First-principles data

* Pd-Cu-Au compound Pd3CuAu (C2/c): r2SCAN meta-GGA density of states at the Fermi level with spin-orbit coupling 0.71 per eV per atom
* Sc-Ir-Ga compound Sc2IrGa5 (I4/mmm): r2SCAN meta-GGA density of states at the Fermi level with spin-orbit coupling 0.43 per eV per atom
* Sr-Au-Al compound SrAu2Al2 (I4/mmm): r2SCAN meta-GGA density of states at the Fermi level with spin-orbit coupling 0.49 per eV per atom
* yttrium bismuth selenide Y3BiSe2 (P-3m1): r2SCAN+rVV10 density of states at the Fermi level with spin-orbit coupling 0.38 per eV per atom
* CaNi4Ir (Cmmm): r2SCAN meta-GGA density of states at the Fermi level with spin-orbit coupling 1.01 per eV per atom, spin-orbit-corrected cohesive energy E_coh 4.59 eV per atom
* Fe-Ir-Zn-Sn compound FeIr4Zn2Sn (P4/mmm): r2SCAN meta-GGA density of states at the Fermi level with spin-orbit coupling 0.21 per eV per atom
* iron tantalum selenide FeTaSe3 (P2_1/m): r2SCAN+rVV10 density of states at the Fermi level with spin-orbit coupling 0.08 per eV per atom
* LaNiSbH2 (P6_3/mmc): r2SCAN meta-GGA density of states at the Fermi level with spin-orbit coupling 0.11 per eV per atom
* Ir-Cu-Zn compound IrCu2Zn (I-4m2): r2SCAN meta-GGA density of states at the Fermi level with spin-orbit coupling 0.48 per eV per atom, spin-orbit-corrected cohesive energy E_coh 3.96 eV per atom
* RuPdSb6 (C2/m): r2SCAN+rVV10 density of states at the Fermi level with spin-orbit coupling 0.014 per eV per atom
* HfRh6SiP3 (P-6): r2SCAN meta-GGA density of states at the Fermi level with spin-orbit coupling 0.30 per eV per atom, spin-orbit-corrected cohesive energy E_coh 5.68 eV per atom
* Pd-Pt-Sn compound Pd4Pt3Sn (C2/m): r2SCAN meta-GGA density of states at the Fermi level with spin-orbit coupling 0.87 per eV per atom